SnGeSeS (R3m)
functional: r2SCAN+rVV10
lattice thermal conductivity in its best direction at 300 K by the Boltzmann equation in r2SCAN: 6.76 W/(m K)

ZnCuAgSiTe4 (I-4), temperature: 900, bands: hse06, carriers: holes, doping: 19
functional: phonons at Γ and the response to a field (r2SCAN+rVV10)
static permittivity, as AMSET was given it: 11.6
polar phonon's effective energy: 24 meV

BiLaOSe2 (R-3m)
functional: r2SCAN+rVV10
volume: 24.9 Å³/atom

MoMg3O2N2 (P63/mmc)
functional: r²SCAN
density: 5.06 g/cm³
energy above competing phases: 4 meV/atom
cohesive energy: 5.28 eV/atom

CdBeAs4 (F222)
functional: r2SCANh
calculated least direct gap: 2.03 eV
density: 5.45 g/cm³
energy above competing phases: 119 meV/atom

SbAs9Cl26 (P1)
functional: the Bethe-Salpeter equation (on r2SCAN's bands)
binding energy of the lowest singlet exciton by the Bethe-Salpeter equation: 1.345 eV
separation of the lowest singlet from the first that isn't dark: 419 meV
height of the lowest singlet exciton above the lowest triplet: 1365.5 meV

Cd2ZnI6 (P-31m)
functional: r²SCAN
bulk modulus: 13 GPa

Be2Cu3B6O14 (P-43m)
functional: HSE06, on the structure from r2SCAN+U
electronic permittivity: 3.54